* BiTaO4 [P-1]: r2SCAN meta-GGA bulk modulus divided by modulus of rigidity 1.74, longitudinal speed of sound 4.42 km s⁻¹, transverse sound velocity 2.52 km s⁻¹, mean acoustic wave velocity 2.80 km s⁻¹, Θ$_D$ 349 K, minimum lattice thermal conductivity κ$_{min}$ 0.92 W/(m·K)
* Fe$_2$H$_2$Br$_7$ [No. 1]: r²SCAN+U+rVV10 m$_h$ at 16° to the (001) plane normal 9.7 m_0, hole effective mass at 10° from the a axis 29 m_0
* Sc$_8$RhCu$_2$ intermetallic [No. 12]: r2SCAN meta-GGA elastic stiffness constant C$_{11}$ 118 GPa, elastic stiffness constant C$_{12}$ 53.2 GPa, elastic stiffness constant C$_{13}$ 62.6 GPa, elastic stiffness constant C$_{22}$ 129 GPa, elastic stiffness constant C$_{23}$ 53.4 GPa, elastic stiffness constant C$_{33}$ 126 GPa
* cerium magnesium carbide (Ce$_6$Mg$_{23}$C) [No. 225]: r2SCAN meta-GGA DOS(E$_F$) 0.62 per eV per atom
* sodium silver thorium selenide (Na$_2$Ag$_2$ThSe$_4$) [No. 12]: r²SCAN+rVV10 V$_{zz}$(Na) 0.65 ×10²¹ V/m², Na quadrupolar asymmetry parameter η$_Q$ 0.12, Na quadrupolar coupling constant C$_Q$ (absolute value) 1.63 MHz, highest-frequency Na NQR line 0.818 MHz, V$_{zz}$(Ag) 1.25 ×10²¹ V/m², Ag quadrupolar asymmetry parameter η$_Q$ 0.62
* cesium potassium silver oxide (Cs$_2$KAgO$_2$) [No. 58]: r²SCAN+rVV10 electron mass parallel to the a-axis 0.60 m_0, c-axis electron effective mass 0.70 m_0, electron effective mass m$_e$* along the b direction 0.80 m_0
* HfCu$_2$Zn$_3$ intermetallic [No. 191]: r2SCAN meta-GGA volume-normalized absorption cross section of a small nanosphere in water (400–700 nm) 20 μm²/μm³, volume-normalized absorption cross section of a small nanosphere in water (700–1350 nm) 5.0 μm²/μm³
* Rb2CaSn2Se4 [C2/m]: r²SCAN+rVV10 NN Sn–Se separation 2.62 Å, NN Ca–Se separation 2.94 Å, NN Rb–Se separation 3.34 Å
* Sr$_2$Ru$_2$CP$_2$ [No. 12]: r2SCAN meta-GGA ΔE$_f$ -0.8 eV/atom
* Sr2NiAg [Amm2]: r2SCAN meta-GGA imaginary part of the interband dielectric function at 0.5 eV 24, imaginary part of the interband dielectric function at 0.75 eV 28, imaginary part of the interband dielectric function at 1 eV 19, imaginary part of the interband dielectric function at 1.25 eV 19, imaginary part of the interband dielectric function at 1.5 eV 17, imaginary part of the interband dielectric function at 2 eV 13
* Mg2FeSbO6 [P21/m]: r²SCAN+U net spin moment 0.0 μB/atom
* Os$_2$OCl$_8$ [No. 12]: r²SCAN+rVV10 ΔE$_f$ -0.7 eV/atom